Simulation summary

With PBEsol ΔSCF on r2SCAN+rVV10 geometries, we obtain for an Al atom (in CH6AlN2; bonded to N and C, and to 2 N of the surface) of the adsorbed product of the step N-AlMe2* + N2H4 → N-AlMe(NHNH2)* + CH4 (earlier: AlMe3 monomer binds at N-H and loses Me as CH4) on AlN (10-10) face with all top aluminum sites singly occupied by NH2 and all top nitrogen sites singly occupied by hydrogen (adsorbate coverage of 1.08 per nm²) (remark: not checked against measurements; the product may have lower forms) a XPS chemical shift of Al 2p3/2 with respect to Al bound to 3 C in gaseous trimethylaluminium of -2.20 eV.

With r2SCAN ΔSCF on r2SCAN+rVV10 geometries, we obtain for a surface Al atom (bonded to 4 O, and to N of the adsorbate; 1.7 Å below the adsorbate-free surface's top heavy atom) beside intact adsorbed Mo(NtBu)2(NMe2)2 on amorphous Al2O3 surface at a coverage of 7.2 OH per nm² (adsorbate coverage of 0.45 per nm²) (remark: its lab check passed, but had no case like this; one small patch, and a learned potential made the glass; the surface is metastable, as it has a lower form; at best metastable, as a reacted form is lower; a bond of the surface opens) an Al 2p3/2 chemical shift referenced to the substrate's own Al 2p3/2 line of 0.37 eV, an initial-state contribution to the Al 2p3/2 core-level shift relative to the substrate peak of 0.45 eV and a screening component of the substrate-referenced aluminum 2p3/2 binding-energy shift of -0.08 eV.